DFT results

IrZn₁₅ in P6̄m2, #187 by DFT-r2SCAN => CIE L* 84, CIELAB a* (+ red, − green) 2, b* -3, CIELAB chroma C* 3
LaMg2Ni in Cmcm by DFT-r2SCAN => La 5d PDOS at E_F (states/eV/La atom) 1.07, La 4f PDOS at E_F (states/eV/La atom) 0.11, Ni 3d PDOS at E_F (states/eV/Ni atom) 0.37
Bi₂SbTe in R3̄m, #166 by r²SCAN+rVV10 => average net Bader charge per Bi atom 0.40 e, average net Bader charge per Sb atom -0.33 e, average net Bader charge per Te atom -0.47 e
RbCrP₂Se₂S₅ in C2, #5 by r²SCAN+rVV10 => magnetic moment 0.00 μB/atom